compound, space group, functional, result
La2Pt4Ga3Sb, "P-4m2, no. 115", DFT-r2SCAN, unscreened plasma energy of free electrons 4.18 eV; least unscreened plasma energy over polarisations 1.91 eV; lowest plasmon 12.90 eV; plasmonic quality −ε1/ε2 at 633 nm 0.34; sunlight absorbed by an opaque piece 40 %; daylight through a 10 nm film 32 %
Ni3SiB, "C2/m, no. 12", DFT-r2SCAN, unscreened plasma energy of free electrons 3.29 eV; least unscreened plasma energy over polarisations 2.52 eV; lowest plasmon 21.74 eV; sunlight absorbed by an opaque piece 45 %; daylight through a 10 nm film 25 %; width of hyperbolic range 0.00 eV
SrCa2Zn6, "P6/mmm, no. 191", DFT-r2SCAN, unscreened plasma energy of free electrons 5.69 eV; lowest plasmon 10.92 eV; plasmonic quality −ε1/ε2 at 633 nm 2.1; sunlight absorbed by an opaque piece 24 %; daylight through a 10 nm film 49 %; width of hyperbolic range 0.00 eV
Mg2Al7, P-31m, DFT-r2SCAN, unscreened plasma energy of free electrons 9.77 eV; lowest plasmon 14.80 eV; plasmonic quality −ε1/ε2 at 633 nm 1.8; sunlight absorbed by an opaque piece 11 %; daylight through a 10 nm film 10 %; width of hyperbolic range 0.00 eV
ScHfFe2, "P4/mmm, no. 123", DFT-r2SCAN, unscreened plasma energy of free electrons 3.32 eV; lowest plasmon 12.97 eV; plasmonic quality −ε1/ε2 at 633 nm 0.09; sunlight absorbed by an opaque piece 44 %; daylight through a 10 nm film 25 %; mean interband ε2 from 800 to 2500 nm 34
La2MgNi3Sb4, "P-4m2, no. 115", DFT-r2SCAN, unscreened plasma energy of free electrons 2.71 eV; least unscreened plasma energy over polarisations 2.16 eV; lowest plasmon 14.55 eV; sunlight absorbed by an opaque piece 49 %; daylight through a 10 nm film 27 %; width of hyperbolic range 0.00 eV
Sc4SnAsTe2, P2/m, DFT-r2SCAN, unscreened plasma energy of free electrons 3.21 eV; least unscreened plasma energy over polarisations 2.93 eV; lowest plasmon 16.21 eV; sunlight absorbed by an opaque piece 59 %; daylight through a 10 nm film 38 %; width of hyperbolic range 0.00 eV
MoPdPt6, P4/mmm, DFT-r2SCAN, unscreened plasma energy of free electrons 4.48 eV; least unscreened plasma energy over polarisations 2.69 eV; plasmonic quality −ε1/ε2 at 633 nm 0.59; sunlight absorbed by an opaque piece 25 %; daylight through a 10 nm film 11 %; width of hyperbolic range 0.00 eV
Ca4PtSn3, Pmm2, DFT-r2SCAN, unscreened plasma energy of free electrons 3.07 eV; least unscreened plasma energy over polarisations 1.49 eV; lowest plasmon 11.54 eV; sunlight absorbed by an opaque piece 55 %; daylight through a 10 nm film 32 %; width of hyperbolic range 0.21 eV
La8NiAl2, "C2/m, no. 12", DFT-r2SCAN, unscreened plasma energy of free electrons 2.38 eV; least unscreened plasma energy over polarisations 2.00 eV; lowest plasmon 11.23 eV; plasmonic quality −ε1/ε2 at 633 nm 0.25; sunlight absorbed by an opaque piece 36 %; daylight through a 10 nm film 18 %
VFe6Co, "P4/mmm, no. 123", DFT-r2SCAN, unscreened plasma energy of free electrons 4.61 eV; least unscreened plasma energy over polarisations 4.40 eV; lowest plasmon 7.07 eV; sunlight absorbed by an opaque piece 39 %; daylight through a 10 nm film 16 %; width of hyperbolic range 0.00 eV
NbPd6Ag5, "Cmmm, no. 65", DFT-r2SCAN, unscreened plasma energy of free electrons 4.11 eV; least unscreened plasma energy over polarisations 3.50 eV; plasmonic quality −ε1/ε2 at 633 nm 0.13; sunlight absorbed by an opaque piece 37 %; daylight through a 10 nm film 14 %; width of hyperbolic range 0.00 eV
ScZr2TaC4, "P2/m, no. 10", DFT-r2SCAN, unscreened plasma energy of free electrons 3.45 eV; least unscreened plasma energy over polarisations 3.39 eV; lowest plasmon 16.69 eV; sunlight absorbed by an opaque piece 51 %; daylight through a 10 nm film 32 %; width of hyperbolic range 0.00 eV
LaYZnAl, "F-43m, no. 216", DFT-r2SCAN, unscreened plasma energy of free electrons 3.24 eV; lowest plasmon 12.28 eV; sunlight absorbed by an opaque piece 43 %; daylight through a 10 nm film 19 %; mean interband ε2 from 800 to 2500 nm 27
Mg2In5Bi4, "P2/m, no. 10", r²SCAN+rVV10, unscreened plasma energy of free electrons 4.64 eV; least unscreened plasma energy over polarisations 3.56 eV; lowest plasmon 11.52 eV; plasmonic quality −ε1/ε2 at 633 nm 0.62; sunlight absorbed by an opaque piece 25 %; daylight through a 10 nm film 11 %
La2PtCuSn4, "Amm2, no. 38", DFT-r2SCAN, unscreened plasma energy of free electrons 2.97 eV; least unscreened plasma energy over polarisations 2.35 eV; lowest plasmon 13.16 eV; plasmonic quality −ε1/ε2 at 633 nm 0.06; sunlight absorbed by an opaque piece 43 %; daylight through a 10 nm film 25 %
Sr3InN, "Pm-3m, no. 221", r²SCAN+rVV10, unscreened plasma energy of free electrons 2.03 eV; lowest plasmon 6.70 eV; sunlight absorbed by an opaque piece 66 %; daylight through a 10 nm film 60 %; mean interband ε2 from 800 to 2500 nm 11
Zr4CuGa3, "Pmm2, no. 25", DFT-r2SCAN, unscreened plasma energy of free electrons 3.54 eV; least unscreened plasma energy over polarisations 2.66 eV; lowest plasmon 15.63 eV; plasmonic quality −ε1/ε2 at 633 nm 0.04; sunlight absorbed by an opaque piece 48 %; daylight through a 10 nm film 40 %
Pd3GaAs, "Pmc21, no. 26", DFT-r2SCAN, unscreened plasma energy of free electrons 4.10 eV; least unscreened plasma energy over polarisations 3.12 eV; plasmonic quality −ε1/ε2 at 633 nm 0.21; sunlight absorbed by an opaque piece 38 %; daylight through a 10 nm film 25 %; width of hyperbolic range 0.00 eV
Mg3Pt2Ag, Cmmm, DFT-r2SCAN, unscreened plasma energy of free electrons 6.75 eV; least unscreened plasma energy over polarisations 5.25 eV; lowest plasmon 14.51 eV; plasmonic quality −ε1/ε2 at 633 nm 1.0; sunlight absorbed by an opaque piece 25 %; daylight through a 10 nm film 31 %
Ho5Si3C, "P63/mcm, no. 193", DFT-r2SCAN, unscreened plasma energy of free electrons 2.03 eV; least unscreened plasma energy over polarisations 1.24 eV; lowest plasmon 15.14 eV; sunlight absorbed by an opaque piece 52 %; daylight through a 10 nm film 28 %; width of hyperbolic range 0.00 eV
Li2MgIr, "P-43m, no. 215", DFT-r2SCAN, unscreened plasma energy of free electrons 5.25 eV; lowest plasmon 6.70 eV; plasmonic quality −ε1/ε2 at 633 nm 0.66; sunlight absorbed by an opaque piece 34 %; daylight through a 10 nm film 27 %; mean interband ε2 from 800 to 2500 nm 31
Ni6Cu5Si, "Cmmm, no. 65", DFT-r2SCAN, unscreened plasma energy of free electrons 4.10 eV; least unscreened plasma energy over polarisations 3.83 eV; lowest plasmon 15.21 eV; plasmonic quality −ε1/ε2 at 633 nm 0.54; sunlight absorbed by an opaque piece 35 %; daylight through a 10 nm film 28 %
Pt3AuAs8, R-3, DFT-r2SCAN, unscreened plasma energy of free electrons 3.01 eV; least unscreened plasma energy over polarisations 2.84 eV; lowest plasmon 20.09 eV; sunlight absorbed by an opaque piece 50 %; daylight through a 10 nm film 16 %; width of hyperbolic range 0.00 eV